{"compound": "am-Ga2O3", "system": "O atom (bonded to 3 Ga; 3.33 Å from the defect) at an O vacancy (charge +2; the missing O was bonded to 3 Ga; nearest metals Ga at 2.1 Å, Ga at 2.4 Å, Ga at 3.0 Å, Ga at 3.2 Å and Ga at 3.5 Å)", "method": "DFT (r2SCAN)", "remark": "such values missed their lab check; a learned potential made the glass; the structure isn't a minimum in HSE06; includes a lasting rearrangement of the glass", "quadrupole coupling C_Q of ¹⁷O [MHz]": 4.67, "field-gradient asymmetry η": 0.14}
{"compound": "amorphous In-Ga-Zn-O (In:Ga:Zn = 5:1:3)", "system": "O atom (bonded to 1 Ga and 2 Zn; 2.67 Å from the defect) at an O vacancy holding two H (charge 0; as two H on metals; the missing O was bonded to 2 In and 1 Zn; nearest metals In at 2.1 Å, In at 2.1 Å, Zn at 2.2 Å, In at 3.2 Å and Zn at 3.2 Å)", "method": "DFT (r2SCAN)", "remark": "such values missed their lab check; a learned potential made the glass", "quadrupole coupling C_Q of ¹⁷O [MHz]": 5.18, "field-gradient asymmetry η": 0.55}
{"compound": "amorphous In-Ga-Zn-O (In:Ga:Zn = 4:2:3)", "system": "O atom (bonded to 2 In and 1 Zn; 3.82 Å from the defect) at interstitial H (charge -1; as a hydroxyl; nearest metals Zn at 2.3 Å, Ga at 2.3 Å, Zn at 2.6 Å, Zn at 2.7 Å and In at 2.7 Å)", "method": "HSE06 on r2SCAN geometries", "remark": "such values missed their lab check; a learned potential made the glass; metals trap two of the electrons, and in HSE06 such forms are almost never as stable as charge +1", "quadrupole coupling C_Q of ¹⁷O [MHz]": 6.01}
{"compound": "amorphous In-Ga mixed oxide with a molar In-to-Ga ratio of 2:1", "system": "O atom (bonded to 2 In and 1 Ga at 1.90 to 2.04 Å), defect-free, quenched sample 1", "method": "LAK on r2SCAN geometries", "remark": "such values missed their lab check; a learned potential made the glass", "quadrupole coupling C_Q of ¹⁷O [MHz]": 4.69}
{"compound": "amorphous In-Ga-Zn-O (In:Ga:Zn = 1:2:1)", "system": "O atom (bonded to 1 In, 1 Ga and 2 Zn at 1.88 to 2.35 Å), defect-free, quenched sample 3", "method": "LAK on r2SCAN geometries", "remark": "such values missed their lab check; a learned potential made the glass", "quadrupole coupling C_Q of ¹⁷O [MHz]": 1.55}
{"compound": "amorphous In-Ga oxide (In:Ga = 1:2)", "system": "O atom (bonded to 1 In and 2 Ga; to 2 In and 2 Ga without the defect; 2.85 Å from the defect) at interstitial H (charge -1; as a hydroxyl; nearest metals In at 2.6 Å, In at 2.7 Å, Ga at 2.9 Å, Ga at 3.0 Å and Ga at 3.2 Å)", "method": "DFT (r2SCAN)", "remark": "such values missed their lab check; a learned potential made the glass; metals trap two of the electrons, and in HSE06 such forms are almost never as stable as charge +1; includes a lasting rearrangement of the glass", "quadrupole coupling C_Q of ¹⁷O [MHz]": 4.62, "field-gradient asymmetry η": 0.76}
{"compound": "amorphous In-Ga-Zn-O (In:Ga:Zn = 10:1:1)", "system": "O atom (bonded to 4 In; 3.84 Å from the defect) at interstitial H (charge +1; as a hydroxyl; nearest metals In at 2.5 Å, In at 2.6 Å, In at 2.6 Å, In at 2.9 Å and In at 3.1 Å)", "method": "DFT (r2SCAN)", "remark": "such values missed their lab check; a learned potential made the glass; the sign means little, as η is near 1", "quadrupole coupling C_Q of ¹⁷O [MHz]": 2.28, "field-gradient asymmetry η": 0.94}
{"compound": "amorphous In-Ga-Zn-O (In:Ga:Zn = 2:1:1)", "system": "O atom (bonded to 2 In, 1 Ga and 1 Zn; 3.95 Å from the defect) at interstitial H (charge -1; as H on metal; nearest metals Zn at 1.5 Å, Ga at 2.1 Å, In at 2.6 Å, In at 3.2 Å and Ga at 3.5 Å)", "method": "DFT (r2SCAN)", "remark": "such values missed their lab check; a learned potential made the glass; usually not the lowest form at this charge; the sign means little, as η is near 1", "quadrupole coupling C_Q of ¹⁷O [MHz]": 0.93, "field-gradient asymmetry η": 0.99}
{"compound": "amorphous In-Zn mixed oxide with a molar In-to-Zn ratio of 1:1", "system": "O atom (of a hydroxyl; neighbours Zn at 1.98 Å (which has 5 O), In at 2.24 Å (5 O); H at 0.999 Å; 1.0 Å from the defect) at interstitial H (charge -1; as a hydroxyl; nearest metals Zn at 2.4 Å, Zn at 2.4 Å, Zn at 2.5 Å, In at 2.7 Å and In at 3.0 Å)", "method": "DFT (r2SCAN)", "remark": "such values missed their lab check; a learned potential made the glass; it may ionize in a larger cell; metals trap two of the electrons, and in HSE06 such forms are almost never as stable as charge +1; the sign means little, as η is near 1", "quadrupole coupling C_Q of ¹⁷O [MHz]": 3.33, "field-gradient asymmetry η": 0.89}
{"compound": "amorphous InGaZnO4 with a low mass density of 4.75 g cm⁻³", "system": "O atom (bonded to 1 In and 2 Zn; 3.10 Å from the defect) at interstitial H (charge +1; as a hydroxyl; nearest metals In at 2.6 Å, In at 2.7 Å, Zn at 3.0 Å, Zn at 3.6 Å and Zn at 3.8 Å)", "method": "HSE06 on r2SCAN geometries", "remark": "such values missed their lab check; a learned potential made the glass", "quadrupole coupling C_Q of ¹⁷O [MHz]": 4.70}
{"compound": "amorphous In-Ga-Zn oxide (In:Ga:Zn = 1:4:1)", "system": "O atom (bonded to 2 Ga and 2 Zn; 2.87 Å from the defect) at interstitial H (charge -1; as H on metal; nearest metals Ga at 1.6 Å, Ga at 2.9 Å, Ga at 3.1 Å, In at 3.2 Å and In at 3.2 Å)", "method": "HSE06 on r2SCAN geometries", "remark": "such values missed their lab check; a learned potential made the glass; usually not the lowest form at this charge; includes a lasting rearrangement of the glass", "quadrupole coupling C_Q of ¹⁷O [MHz]": 2.77}
{"compound": "amorphous In-Ga-Zn-O (In:Ga:Zn = 3:1:1)", "system": "O atom (bonded to 3 In; 2.62 Å from the defect) at interstitial H (charge -1; as H on metal; nearest metals In at 1.7 Å, In at 2.1 Å, In at 3.1 Å, In at 3.5 Å and Ga at 4.0 Å)", "method": "LAK on r2SCAN geometries", "remark": "such values missed their lab check; a learned potential made the glass; usually not the lowest form at this charge; includes a lasting rearrangement of the glass", "quadrupole coupling C_Q of ¹⁷O [MHz]": 5.31}
{"compound": "amorphous In-Ga-Zn-O (In:Ga:Zn = 1:1:4)", "system": "O atom (bonded to 1 In and 3 Zn; 3.40 Å from the defect) at interstitial H (charge +1; as a hydroxyl; nearest metals Zn at 2.4 Å, Ga at 2.5 Å, Zn at 2.7 Å, Zn at 2.7 Å and Zn at 2.7 Å)", "method": "HSE06 on r2SCAN geometries", "remark": "such values missed their lab check; a learned potential made the glass; includes a lasting rearrangement of the glass", "quadrupole coupling C_Q of ¹⁷O [MHz]": 3.55}
{"compound": "amorphous In-Zn mixed oxide with a molar In-to-Zn ratio of 1:3", "system": "O atom (bonded to 4 Zn; 3.58 Å from the defect) at interstitial H (charge +1; as a hydroxyl; nearest metals Zn at 2.5 Å, Zn at 2.5 Å, Zn at 2.5 Å, Zn at 2.6 Å and Zn at 2.7 Å)", "method": "HSE06 on r2SCAN geometries", "remark": "such values missed their lab check; a learned potential made the glass", "quadrupole coupling C_Q of ¹⁷O [MHz]": 2.74}
{"compound": "amorphous In-Ga mixed oxide with a molar In-to-Ga ratio of 3:1", "system": "O atom (bonded to 4 In at 2.17 to 2.35 Å), defect-free, quenched sample 3", "method": "DFT (r2SCAN)", "remark": "such values missed their lab check; a learned potential made the glass", "quadrupole coupling C_Q of ¹⁷O [MHz]": 2.42, "field-gradient asymmetry η": 0.38}
{"compound": "amorphous In-Ga-Zn oxide (In:Ga:Zn = 2:2:1)", "system": "O atom (bonded to 2 In and 1 Ga; 3.27 Å from the defect) at interstitial H (charge +1; as a hydroxyl; nearest metals Zn at 2.5 Å, Zn at 2.6 Å, Ga at 2.7 Å, In at 2.7 Å and In at 2.9 Å)", "method": "DFT (r2SCAN)", "remark": "such values missed their lab check; a learned potential made the glass", "quadrupole coupling C_Q of ¹⁷O [MHz]": 4.04, "field-gradient asymmetry η": 0.68}